DFT results

transition-state theory on HSE06-D3(BJ)//r2SCAN+rVV10 run on amorphous HfO₂ surface with an OH density of 6.7 nm⁻², reaction [C8H17S]* + Hf(NMe2)4 → NMe2* + [C8H17S]Hf(NMe2)3 (Hf(NMe2)4 = tetrakis(dimethylamido)hafnium) at a full inhibitor layer of 1-octanethiol (bound by OctSH + OH* → C8H17S* + H2O; 4.2 per nm²), less one molecule per cell,, surface cell area 1.19 nm², p = 10 Pa (remark: not checked against measurements; from a constrained structure, not a true saddle; one patch of a glass that a learned potential made; the products lie above the transition state; the separated products may be too high; with estimated vibrations) finished: log10 of the net rate per site in s⁻¹, ignoring competing reactions (150 °C) = -10.4, log10 of the net rate per site in s⁻¹, ignoring competing reactions (250 °C) = -9.9, log10 of the net rate per site in s⁻¹, ignoring competing reactions (350 °C) = -9.5
transition-state theory on rev-vdW-DF2//r2SCAN+rVV10 run on clean TiN(100) surface, reaction [C6H6N]* + Si2Cl6 → Cl* + [C6H6N]Si(SiCl3)Cl2 at a full inhibitor layer of aniline (bound by aniline → C6H6N* + ½ H2; 4.5 per nm²), surface cell area 1.78 nm², p = 10 Pa (remark: not checked against measurements; a higher saddle may lie on the way; its electronic state is in doubt; other bonds change too; with estimated vibrations) finished: log10 of the net rate per site in s⁻¹, ignoring competing reactions (250 °C) = -24.8, log10 of the net rate per site in s⁻¹, ignoring competing reactions (400 °C) = -19.6, log10 of the net rate per site in s⁻¹, ignoring competing reactions (550 °C) = -16.2
transition-state theory on optB88-vdW//r2SCAN+rVV10 run on bare Ru(0001), reaction HfCl4 → HfCl4* (between the inhibitors) at a full inhibitor layer of pivalic acid (bound by tBuCOOH → C5H9O2* + ½ H2; 3.8 per nm²), less one molecule per cell,, 1.57 nm² cell, gas at 10 Pa (remark: not checked against measurements; from a constrained structure, not a true saddle; other bonds change too; the inhibitors move aside, over an unknown barrier; the top may be a constrained point on the way into the layer; with estimated vibrations) finished: log10 of the net rate per site in s⁻¹, ignoring competing reactions (350 °C) = -1.3
transition-state theory on r2SCAN+rVV10 run on W(110) (clean surface), reaction [C2H3O2]* + Hf(MeCp)2Me2 → Me* + [C2H3O2]Hf(MeCp)2Me* (Hf(MeCp)2Me2 = dimethylbis(methylcyclopentadienyl)hafnium) at a full inhibitor layer of acetic acid (bound by AcOH → C2H3O2* + ½ H2; 7.4 per nm²), surface cell area 1.48 nm², p = 10 Pa (remark: not checked against measurements; from a constrained structure, not a true saddle; the final products' energy is unknown; with estimated vibrations) finished: log10 of the net rate per site in s⁻¹, ignoring competing reactions (150 °C) = -77.5, log10 of the net rate per site in s⁻¹, ignoring competing reactions (250 °C) = -63.3, log10 of the net rate per site in s⁻¹, ignoring competing reactions (350 °C) = -53.7
transition-state theory on ωB97M-V//r2SCAN+rVV10 run on amorphous SiO2 with 4.1 OH per nm², reaction O-H* + Ni(dmap)2 → O-Ni(dmap)* + Hdmap (Ni(dmap)2 = bis(1-dimethylamino-2-propoxo)nickel) at a full inhibitor layer of (dimethylamino)trimethylsilane (bound by SiMe3(NMe2) + H* → SiC3H9* + C2H7N; 2.8 per nm²), 1.45 nm² cell, gas at 10 Pa (remark: not checked against measurements; crowded by its periodic images; from a constrained structure, not a true saddle; its electronic state is in doubt; one patch of a glass that a learned potential made; the final products' energy is unknown; the slab has a lower form; with estimated vibrations) finished: log10 of the net rate per site in s⁻¹, ignoring competing reactions (150 °C) = -27.7, log10 of the net rate per site in s⁻¹, ignoring competing reactions (250 °C) = -23.3, log10 of the net rate per site in s⁻¹, ignoring competing reactions (350 °C) = -20.3
transition-state theory on r2SCAN+rVV10 run on Cu(100) (clean surface), reaction Ru(tmm)(CO)3 → Ru(tmm)(CO)2* + CO* (Ru(tmm)(CO)3 = tricarbonyl(trimethylenemethane)ruthenium) at a full inhibitor layer of butanethiol (bound by BuSH → C4H9S* + ½ H2; 5.9 per nm²), surface cell area 1.01 nm², p = 10 Pa (remark: not checked against measurements; a higher saddle may lie on the way; a product has no bond to the surface, and might desorb; a surface atom is drawn up, over an unknown barrier; an unconfirmed saddle; the product can fall back, so it assumes a further step that takes 1 s; with estimated vibrations) finished: log10 of the net rate per site in s⁻¹, ignoring competing reactions (150 °C) = -41.7, log10 of the net rate per site in s⁻¹, ignoring competing reactions (250 °C) = -36.2, log10 of the net rate per site in s⁻¹, ignoring competing reactions (350 °C) = -32.5